Simulation summary

At the r2SCAN+rVV10 level, ordered Cs<sub>0.6</sub>Rb<sub>0.4</sub>H (C2/m) shows a splitting of the top two valence bands of 0.16 eV.
According to r2SCAN+rVV10, C4H12N4O7Zn (P-1) has a splitting of the top two valence bands of 0.04 eV.
According to r2SCAN+rVV10, Ba2TaAs3 (Cmce) has a splitting of the top two valence bands of 0.27 eV.
According to r²SCAN, YP5 (P21/m) has a splitting of the top two valence bands of 0.20 eV.
At the r2SCAN+rVV10 level, CsMgS<sub>3</sub>Y (Cmcm) shows a splitting of the top two valence bands of 0.00 eV.
According to r2SCAN+rVV10, Ga<sub>2</sub>SbTe<sub>4</sub> (P4/nnc) has a splitting of the top two valence bands of 0.00 eV.
According to r2SCAN+rVV10, KLaSr<sub>2</sub>Te<sub>4</sub> (P2/m) has a splitting of the top two valence bands of 0.00 eV.
According to r²SCAN, KCoZnH6 (potassium cobalt zinc hydride) (P312, No. 149) has a splitting of the top two valence bands of 0.00 eV.
According to r2SCAN+rVV10, AuScSrTe<sub>3</sub> (P2<sub>1</sub>/m) has a splitting of the top two valence bands of 0.30 eV.
According to r2SCAN+rVV10, AuBaSbSr (F-43m) has a splitting of the top two valence bands of 0.84 eV.
At the r²SCAN level, ZnTiN2 (Pna21) shows a splitting of the top two valence bands of 0.00 eV.
According to r²SCAN, As<sub>2</sub>NbO<sub>8</sub>Rb (C2/m) has a splitting of the top two valence bands of 0.03 eV.
According to r2SCAN+rVV10, Ca<sub>2</sub>PaRb<sub>3</sub>S<sub>6</sub> (C2/m) has a splitting of the top two valence bands of 0.04 eV.
According to r²SCAN, SrNbO2N (I4/mcm) has a splitting of the top two valence bands of 0.44 eV.
At the r2SCAN+rVV10 level, BiCs<sub>5</sub>O (Immm) shows a splitting of the top two valence bands of 0.15 eV.
At the r²SCAN level, lithium barium phosphate (LiBaPO<sub>4</sub>) (P31c) shows a splitting of the top two valence bands of 0.00 eV.
At the r2SCAN+rVV10 level, Dy<sub>2</sub>ErRb<sub>3</sub>S<sub>6</sub> (C2/m) shows a splitting of the top two valence bands of 0.00 eV.
At the r2SCAN+rVV10 level, C<sub>13</sub>H<sub>17</sub>NO (P2<sub>1</sub>) shows a splitting of the top two valence bands of 0.00 eV.
At the r2SCAN+rVV10 level, RbPo (Pbam) shows a splitting of the top two valence bands of 0.38 eV.
At the r2SCAN+rVV10 level, C<sub>14</sub>H<sub>8</sub>Br<sub>6</sub> (P-1) shows a splitting of the top two valence bands of 0.11 eV.
According to r2SCAN+rVV10, C<sub>10</sub>H<sub>12</sub>N<sub>4</sub>O<sub>3</sub> (P2<sub>1</sub>) has a splitting of the top two valence bands of 0.00 eV.
According to r2SCAN+rVV10, Cl<sub>2</sub>I<sub>4</sub>K<sub>2</sub>Te (C2/m) has a splitting of the top two valence bands of 0.39 eV.
At the r²SCAN level, copper cadmium germanium selenide (Cu<sub>2</sub>CdGeSe<sub>4</sub>) (Pc) shows a splitting of the top two valence bands of 0.00 eV.
According to r²SCAN, yttrium orthoaluminate (YAlO<sub>3</sub>) (Cmcm) has a splitting of the top two valence bands of 0.12 eV.